DFT results

Formula & Case & Method & Remark & Permeation barrier (highest point on the lowest-barrier path through the glass, relative to the free gas) [eV] & Diffusion energy barrier ΔE_diff (top of the easiest pathway through the glass, with the lowest-energy site as zero) [eV] \\
\hline
borosilicate glass with an atomic ratio B:Si = 4:15 (modeled as Si30B8O72) & one triplet O2 molecule, at one cell's bottleneck, in a ring of 6 Si, 2 B and 8 O atoms, centred 2.21 Å from the nearest atom of the undisturbed glass, closest contact O to O 2.47 Å & rev-vdW-DF2 on r²SCAN+rVV10 geometries & not checked against measurements; the glass is a bond-switching model; the search can miss sites where the gas takes an electron or reacts & 0.58 & 0.83 \\